First-principles data

With r2SCAN meta-GGA, we obtain for trigonal InSb<sub>2</sub> (P-3m1, No. 164) a mean atomic volume of 28.9 Å³/atom.